Al$_2$Ge$_2$O$_7$ (11-1) (space group No. 15) | r²SCAN | ionization energy: 8.10 eV
LaZnPO (102) (space group No. 129) | r²SCAN | ionization energy: 3.87 eV
LiNbO3-type ZnSnO3 (space group R3c), (11-20) surface | r²SCAN | ionization energy: 7.20 eV
Rb2PbSn (space group C2/c), (100) surface | r2SCAN+rVV10 | ionization energy: 2.46 eV
BeCN$_2$ (001) (space group No. 14) | r²SCAN | ionization energy: 5.91 eV
AgInS$_2$ (10-11) (space group No. 166) | r²SCAN | ionization energy: 5.71 eV
NaBaHgSb (101) (space group No. 129) | r²SCAN | ionization energy: 3.15 eV
alpha-TeO2 (space group P41212), (101) surface | r2SCAN+rVV10 | ionization energy: 6.38 eV
Mg$_2$NbN$_3$ (20-1) (space group No. 15) | r²SCAN | ionization energy: 5.03 eV
Be$_{19}$N$_{12}$S (10-10) (space group No. 194) | r²SCAN | ionization energy: 4.81 eV
B1 CaTe (100) | r²SCAN | ionization energy: 4.87 eV
Ca$_5$Al$_6$O$_{14}$ (110) (space group No. 36) | r²SCAN | ionization energy: 5.82 eV